Computed values

[GGA-PBEsol] AlCdGaSSe₃ (space group P1), +2% biaxial strain in the (001) plane, other dimensions held (remark: without LO-TO splitting): maximum zone-center phonon frequency (no LO-TO splitting) = 399 cm^-1
[r²SCAN] AlAsIn₂P₂ (space group P3̄m1): mean density of states in a window of roughly ±0.2 eV centred on EF = 0.404 states/eV per atom, VRH shear modulus G = 36.25 GPa, E_VRH = 95.45 GPa, elastic constant C11 = 136.2 GPa, elastic constant C12 = 62.54 GPa, elastic constant C13 = 62.45 GPa
[PET-MAD-S 1.6 (machine-learned potential)] GeSn₃V₄Zr₄ (space group I4mm): bulk modulus K = 122 GPa
[GGA-PBEsol] Al₂NP (space group P3m1): VRH shear modulus G = 53.81 GPa, E_VRH = 140.0 GPa, elastic constant C11 = 188.3 GPa, elastic constant C12 = 70.15 GPa, elastic constant C13 = 78.26 GPa, elastic constant C33 = 228.6 GPa
[PET-OMat-S (machine-learned potential)] Ba₃Bi₂FeO₉ (space group P3̄m1), at 3 GPa: softest optical mode frequency at q = 0 (negative if unstable) = 55.52 cm^-1
[MACE-MPA-0 (machine-learned potential)] AuTa (space group Cmme): heat of formation = -0.10 eV atom⁻¹
[LDA] Au₂BaGe₂ (space group I4/mmm): heat of formation = -0.55 eV atom⁻¹
[GGA-PBEsol] CHf₂N₃Nb₂ (space group Pmmm): bulk modulus K = 299 GPa
[MACE-MPA-0 (machine-learned potential)] Co₂GaLiO₄ (space group I4̄2m) (remark: not the ground state): atomic volume = 11.8 Å³/atom
[PET-MAD-S 1.6 (machine-learned potential)] Mg₆SiSn (space group Amm2): atomic volume = 21.2 Å³/atom
[r²SCAN] BeSSeTeZn₂ (space group Cm): hole effective mass mh* harmonically averaged over directions = 0.347 m0, maximum zone-centre phonon frequency ω_max of the modelled cell = 528.0 cm^-1, energy relative to the composition-weighted average of BeZn₂SeTe₂ and BeZn₂SeS₂ in their P3m1 forms = 19.33 meV per atom
[HISS+SOC] Mo₃O₁₂W (space group P1), -3% biaxial strain in the (001) plane: atomic volume = 13.0 Å³/atom